Computed values

gallium zinc oxide (amorphous, 1 Ga per 5 Zn), O atom (bonded to 2 Ga and 1 Zn at 1.88 to 1.92 Å), defect-free, melt-quenched sample 4 / r²SCAN with semicore states (remark: such values missed their lab check; a learned potential made the glass) / quadrupole coupling C_Q of ¹⁷O 4.74 MHz
bare (100)-oriented TiN surface, one impact of a neutral 15 eV Ar atom, at normal incidence, aiming point 0.1 Å from the center of the largest gap between surface atoms, line of incidence 1.40 and 1.58 Å from two surface N atoms, substrate at 0 K, depths relative to the highest substrate atom, positive into the substrate / r²SCAN molecular dynamics (remark: one trajectory, not a mean) / kinetic energy of the slab (at 1.3 fs) 0.00 eV / kinetic energy of the slab (at 8.9 fs) 0.00 eV / kinetic energy of the slab (at 16.6 fs) 0.00 eV / kinetic energy of the slab (at 24.4 fs) 0.06 eV / kinetic energy of the slab (at 33.4 fs) 1.13 eV / kinetic energy of the slab (at 38.3 fs) 2.55 eV
hydroxylated monoclinic HfO2(001), with 7.6 bridging OH per nm², band of the antisymmetric Hf-O stretch of OH bonded to two Hf (mixed with the symmetric Hf-O stretch of OH bonded to two Hf; 2 modes per cell) at the reacting site before the step O-H* + HfCl4 → O-HfCl3* + HCl, 1.1 nm² cell / rev-vdW-DF2 / mean length of the stretching bonds 2.154 Å
Si(100)-2×1 surface with one NH2 and one H per dimer and all NH2 groups aligned on one side of the row, reaction N-H* + ZrCp(NMe2)3 → N-Zr(C5H5)(NMe2)2* + HNMe2 (first ligand exchange), lateral cell size 1.18 nm² / r²SCAN+rVV10 / change in the cell's outward dipole (at the transition state, from the surface before the step) 0.21 e Å / Hirshfeld charge of the reacting H atom (at the transition state) 0.05 e / Hirshfeld charge of the reacting Zr atom (at the transition state) 0.92 e / change in the cell's outward dipole (after the step, with any gaseous product gone, from the surface before the step) 0.30 e Å
gas-phase reaction Cu(hfac) → Cu + hfac, hfac: hexafluoroacetylacetonato / a collision-limit estimate on CCSD(T)//PBE0-D3(BJ) (remark: not checked against measurements; the program warned about an electronic state) / log10 of an upper bound on the high-pressure rate constant in s⁻¹ (200 °C) -25.1 / log10 of an upper bound on the high-pressure rate constant in s⁻¹ (300 °C) -17.6 / log10 of an upper bound on the high-pressure rate constant in s⁻¹ (400 °C) -12.4
CSi (F-43m, #216), (100) biaxial tension, equal in-plane strains, zero out-of-plane normal stress / r²SCAN / biaxial modulus (at small strain) 462 GPa
organosilicate glass (SiCOH) with one methyl group to three Si (modelled as Si30C10O55H30), reaction Si-CH3 + H2S → Si-SH + CH4 of one molecule with one Si-CH3 bond, at one 1.84 Å bond picked for a low product, with the attacked Si bonded to 3 O and 1 C, and the leaving C to 3 H and 1 Si at angles of 110°, 111° and 112° to the bond, in the product / r²SCAN+rVV10 (remark: the glass is a bond-switching model) / distance from the attacked Si to the molecule's S 2.11 Å
amorphous Al2O3 sandwiched between TaN(001) electrodes, O atom (bonded to 3 Al at 1.74 to 1.79 Å; 4.7 Å into the amorphous Al2O3 from the electrode's outer plane) in a stack / PBEsol ΔSCF on r²SCAN geometries (remark: atoms' shifts narrowly missed their lab check; one small model of the interface; the stack has a lower, rebuilt form; the oxide's binding energies are probably too high) / core-level O 1s binding energy (from the Fermi level, calibrated to one measured line) 532.96 eV
hydroxylated α-cristobalite SiO2(101) (single silanols, 4.9 OH/nm²), band of the C-H stretch of CH2 bonded to C and N (the lower in wavenumber of 2 such; one mode per cell) at the reacting site after the step O-H* + SiMe3(NEt2) → O-SiMe2(NEt2)* + CH4, A_cell = 1.6 nm² / rev-vdW-DF2 (remark: the product may have lower forms) / mean length of the stretching bonds 1.108 Å
Ba,Ta co-doped antipolar orthorhombic Pbca HfO2 with 3.12% Ba and 6.25% Ta on the cation sites, fully relaxed, single Hf29Ta2BaO64 SQS / r²SCAN+rVV10 (remark: not checked against measurements) / shortest edge of the pseudocubic cell 5.008 Å / middle edge of the pseudocubic cell 5.068 Å / longest edge of the pseudocubic cell 5.235 Å
delafossite CoO2Pt / TASK (remark: not checked against measurements) / product ρλ of resistivity and mean free path (constant mean free path, along a) 14.9 ×10⁻¹⁶ Ω m² / product ρλ of resistivity and mean free path (constant mean free path, along c) 48900 ×10⁻¹⁶ Ω m² / product ρλ of resistivity and mean free path (constant mean free path, averaged over directions) 22.4 ×10⁻¹⁶ Ω m²
clean Mo(110), loss peak (mostly the symmetric stretch of H bonded to Mo and Si; the lower in wavenumber of 2 such) in the infrared difference spectrum (after less before, reacting groups only, field normal to the surface, 20 cm-1 line width) of the step SiH2Cl* → SiH2* + Cl* (earlier: SiH2Cl2 dissociates at its bond to Cl), A_cell = 1.1 nm² / r²SCAN+rVV10 (remark: not checked against measurements; the product may have lower forms) / infrared intensity lost (per cell, as that of one line of the same height) 5.6 km/mol
the reaction Ru(PF3)5* → Ru(PF3)4* + PF3* on Ru(0001) precovered with 5.0 O per nm², 1.59 nm² cell / rev-vdW-DF2 (remark: the barrier may be too high, as the path starts above the reactants' lowest state; further bonds break past the saddle) / Ru-P distance in the transition state (breaking bond) 3.02 Å / magnitude of the transition state's imaginary frequency (rigid slab) 133 cm-1 / net Bader charge on the adsorbate in the transition state -0.24 e / zero-point correction to the forward barrier -0.08 eV
zinc-blende boron nitride, Zn dopant on a B site, charge 0, spin 1/2, about C3v symmetry, nucleus: N with 3 B at 1.50 to 1.53 Å and 1 Zn at 1.81 Å, 2.96 Å from the atom with the most spin, mean of 3 alike / DD-PBE0 on HSE06 geometries / isotropic ¹⁴N hyperfine coupling a 1.25 MHz / axial ¹⁴N hyperfine coupling b (A∥ = a + 2b) 3.07 MHz / quadrupole coupling eQVzz/h of ¹⁴N -1.76 MHz / net spin on the atom (in its Voronoi cell) 0.048 electrons
the third transition state in the aqueous cleavage of the Si-N bond of Si(NH2)2(OH)-N(SiH3)2 (a cluster model of silicon nitride) by H2F3⁻, 3 further explicit waters, etchant at 1 mol/L, associative path; at this point: Si-F forms / ωB97M-V/SMD//B3LYP-D4 (remark: the vibrations don't confirm a saddle) / Si-N Wiberg bond order (bond to the leaving group) 0.71 / intrinsic atomic orbital charge on the central Si 1.84 e / intrinsic atomic orbital charge on the leaving N -1.34 e / Si-F Wiberg bond order (forming bond) 0.05
monoclinic O2Zr, Ga_Zr-Ga_Zr pair, charge -1, spin 1/2, about C1 symmetry, nucleus: Zr with 7 O at 2.03 to 2.29 Å, 2.2 Å from the atom with the most spin / PBEsol on HSE06 geometries (remark: this charge is never the stable one; the isotropic part is numerically unsure by about 3 MHz; the isotropic part lacks core polarization) / isotropic ⁹¹Zr hyperfine coupling a 1.03 MHz